| Compound | Space group | Method | Remark | E_f [eV/atom] |
|---|---|---|---|---|
| Co2Cu2Al | R-3m | HSE06 | doubtful: it includes the strain energy of another functional's geometry | 0.33 |
| Zr3MoN6 | Cmc21 | HSE06 | - | -1.29 |
| ScNi5Al4 | P4/mmm | PET-OMat-S (machine-learned potential) | - | -0.61 |
| TaSn2 | I4/mcm | PET-OMat-S (machine-learned potential) | - | 0.01 |
| La2YScO6 | P21/c | OFR2 | doubtful: it includes the strain energy of another functional's geometry | -3.64 |
| CaAuInGa | C2/m | PET-OMat-S (machine-learned potential) | - | -0.57 |
| MgZnC2N4 | I212121 | PET-OMat-S (machine-learned potential) | - | -0.39 |
| Sc2ZrNiAu2Al3 | Amm2 | MS1 | doubtful: it includes the strain energy of another functional's geometry | -0.83 |